Computed values

Formula; Space group; Case; Theory; Remark; Result
amorphous hydrogenated silicon-rich nitride (SiN:H) with 13 atomic percent hydrogen (simulation cell Si₅₂N₅₆H₁₆); -; reaction Si-H + H2 → Si-H + H2 of one molecule with one Si-H bond, at one 1.49 Å bond picked for a low transition state, with the attacked Si bonded to 1 H, 2 N and 1 Si, and the leaving H to 1 Si; r2SCAN+rVV10; "this method missed its lab check on reaction energies; the glass is a bond-switching model; an exchange, so it measures only a rearrangement of the glass"; reaction energy (from the free gas and the empty glass, with the by-product removed to the gas, negative if favourable) 0.00 eV
Ru (elemental ruthenium); P6₃/mmc, hexagonal; cleavage along a (0001) plane doped with Hf at Ru sites, 3.95 Hf atoms/nm² (1 per 4 primitive surface cells), charge-neutral supercell, cleaved between atomic layers 2.13 Å apart; DFT (r2SCAN); this method missed its lab check; "change in the relaxed work of separation per Hf atom (its segregation energy from the crystal to the new surface, negative if it embrittles) -0.68 eV; relative change in the relaxed work of separation (from the pure crystal's) -7.5 %"
amorphous TiSi2O6; -; one H2O molecule, at one cell's bottleneck, in a ring of 3 Ti, 6 Si and 9 O atoms, centred 2.05 Å from the nearest atom of the undisturbed glass, closest contact H to O 1.85 Å; r2SCAN+rVV10; "not checked against measurements; a learned potential made the glass; bonds of the glass change; a lower path may be missing"; "barrier to permeation (highest point of the easiest path through the glass, relative to the free gas) 0.20 eV; barrier to diffusion (highest point of the easiest path through the glass, relative to the lowest site) 1.78 eV; zero-point correction to the barrier to permeation 0.09 eV"
TaF₅* dissociation into TaF₄* and F* on Si-terminated TaSi₂(101̄2) with 7.9 preadsorbed Cl atoms per nm²; -; slab cell with a surface area of 1.53 nm²; harmonic transition-state theory on optB88-vdW//rev-vdW-DF2; "the same calculation in rev-vdW-DF2 missed its lab check on clean surfaces' barriers; the surface itself rearranges; counts from the reactant's rearranged layer; the top may be too high, as its layer is in a higher form than the reactant's; may include a further rebuilding of the surface; may be too fast, as any rise to the separated fragments isn't counted"; log10 of the reaction probability per collision from the gas (300 °C, if the layer doesn't block it) -15.6
NiSi; Pnma; Pt-C pair (Pt on Ni's site and C off-centre on a vacant Ni site), MnP type structure, 96-site supercell, 3.37 Å apart, on lattice sites 2.69 Å apart, sharing 1 host neighbour, C beside 4 Si and 1 Ni; DFT (r2SCAN); -; "shortest C-Si distance 1.89 Å; displacement of C off the lattice site 0.93 Å"
monoclinic HfO2; P21/c; Nb on Hf's site next to Y on Hf's site, in its lowest form at each charge; hybrid DFT (HSE06); not checked against measurements; "relaxation volume (charge -1, Fermi level at the valence band top) 5.2 Å³; relaxation volume (charge -1, Fermi level at the conduction band bottom) 5.2 Å³"
wurtzite gallium mononitride; -; substitutional Li impurity at the Ga site complexed with a substitutional B impurity at the Ga site (Li_Ga–B_Ga), charge -2, C1 symmetry, local vibrational mode: the 4th highest of 8 found about its light atoms, mostly of atoms other than the defect's B, in a phonon gap; DFT (r2SCAN); "its lab check passed, but had no case like this; further local modes may be missing"; "harmonic wavenumber 498 cm-1; harmonic wavenumber (¹⁰B in place of ¹¹B at the defect's B) 500 cm-1"
2H-WSe2; P63/mmc; O on Se's site next to interstitial H, 2H polytype, at the measured lattice, charge 0, C3v symmetry, atom: the defect's H, with 1 O as neighbours; DFT (r2SCAN); -; harmonic zero-point energy with H less that with D 82 meV
Ta₃N₅ (tritantalum pentanitride); Cmcm, orthorhombic; substitutional Se impurity at the N site (Se_N), occupying 8f with 3 Ta neighbours at an average 2.01 Å; DD-RSH-CAM; "an unsure finite-size correction; this method missed its lab check"; "transition level above valence band (+5/+3) 0.77 eV; transition level below conduction band (+5/+3) 1.54 eV"
NbAl₃ (niobium trialuminide); I4/mmm, tetragonal; D022 structure, uniaxial tension along [100] at a constant hydrostatic tension of 2 GPa, all other stress components relaxed, stress and strain measured from the hydrostatic state; DFT (r2SCAN); past the first instability in r2SCAN; "shortest Nb-Al distance (among the unstrained crystal's neighbours, at the highest stress) 2.79 Å; longest Nb-Al distance (among the unstrained crystal's neighbours, at the highest stress) 3.13 Å; shortest Al-Al distance (among the unstrained crystal's neighbours, at the highest stress) 2.85 Å; longest Al-Al distance (among the unstrained crystal's neighbours, at the highest stress) 3.08 Å"
adsorbed Cl₂ on Si(111):Cl with every surface Si site bearing one Cl; -; undissociated, 0.87 molecules/nm²; r2SCAN+rVV10; -; "net Bader charge on the adsorbate 0.00 e; vacuum level shift on adsorption 0.01 eV"
hexagonal La2O3; P-3m1; Fe on La's site; r2SCAN with HSE06 band edges; this method missed its lab check on levels; "zero phonon line (hole capture at charge -1) 3.33 eV; relaxation energy (hole capture at charge -1) 1.53 eV; mean phonon energy (hole capture at charge -1) 36 meV; lower bound on the Huang Rhys factor (hole capture at charge -1) 43.0; classical barrier to nonradiative capture (hole capture at charge -1) 0.52 eV; emission width at 300 K (hole capture at charge -1) 0.71 eV"